{"compound": "rutile-type SiO2", "method": "MACE-MPA-0+D3(BJ) (machine-learned potential)", "total-energy difference E − E_P3121 [meV atom⁻¹]": 102.9}
{"compound": "tetragonal GeO2", "method": "rigid-ion Morse (force field)", "total-energy difference E − E_P3121 [meV atom⁻¹]": -32.71}
{"compound": "Se", "space_group": "Pm-3m", "method": "r2SCAN+D3(BJ)", "remark": "doubtful: it includes the strain energy of another functional's geometry", "total-energy difference E − E_P3121 [meV atom⁻¹]": 188.3}
{"compound": "AlNO4", "space_group": "P21, No. 4", "method": "r²SCAN", "remark": "doubtful: it includes the strain energy of another functional's geometry", "total-energy difference E − E_P3121 [meV atom⁻¹]": 8.70}
{"compound": "TiO2", "space_group": "P3221, No. 154", "method": "PBEsol+U", "total-energy difference E − E_P3121 [meV atom⁻¹]": 0.00}